Formula, Space group, System, Functional, Remark, Calculated band gap [eV], measured
dehydroxylated pyrophyllite (Al2Si4O11), P-1, +2.25% biaxial strain in the (001) plane, evGW@r2SCAN, -, 8.3, -
Ta2Se3, P21/m, -, DFT-HSE06, -, 0.0, -
HgMg3O4, P-4m2, -, optB88-vdW, -, 0.9, -
PdSnSeS2, C2/m, -, r2SCAN+rVV10, -, 1.1, -
Ba2TiPbO6, Amm2, -, DFT-HSE06, -, 1.7, -
Zn2OS, Cm, -, DFT-HSE06, -, 2.1, ZnO0.5S0.5 (alloy): band gap 2.6 eV (films by pulsed laser deposition and ALD)
V2MoO8, Cmm2, +2% biaxial strain in the (001) plane, DFT-r2SCAN, doubtful: two programs disagree under PBEsol, 1.1, -
In2GaBi3, Cm, -, DFT-HSE06, -, 0.0, -
Cd4ZnS2Se3, Imm2, -, DFT-HSE06, -, 1.8, -
BaAgAsO4, Cmcm, -, r2SCANh, -, 2.9, -
Al6AsPS4, C2/m, on the lattice of Sc6AsPS4, r2SCAN+SOC, -, 0.0, -
Pb3S2BrCl, Cm, -, DFT (LDA), -, 1.1, -
SrOs2O6, P-31m, +1% biaxial strain in the (0001) plane, DFT (LDA), -, 0.0, -
Al4BAs3Sb2, Cm, -, DFT-PBEsol, -, 0.6, -
Th2N2Se, P-3m1, +1% uniaxial strain along [1-100], DFT-HSE06, -, 2.4, -
La4Al4SeS, C2/m, -, DFT-PBEsol, -, 0.0, -
HfIrAs, F-43m, on the lattice of TiIrAs, SCAN+rVV10, -, 0.4, -
L12 MnPt3, Pm-3m, "+2% biaxial strain in the (111) plane, other dimensions held", DFT-HSE06, -, 0.0, -
InGaZnO4, R3m, -, DFT-HSE06, -, 3.0, InGaZnO4 (phase not stated): band gap 3.4 eV
ordered Mg0.5Hg0.5Te, P-4m2, -0.5% biaxial strain in the (001) plane, mBJ, -, 1.3, -
Ir4PtAl5, P4/mmm, -, DFT-HSE06, -, 0.0, -
AlSiCN, P3m1, -, DD-r2SCANH, -, 5.0, -
ordered Sr0.5Ca0.5O, I41/amd, +3% uniaxial strain along [110], HSEsol, -, 4.8, -
FeRu3Ga12, Amm2, +1.2% biaxial strain in the (001) plane, GW (G₀W₀@r2SCAN), -, 0.6, -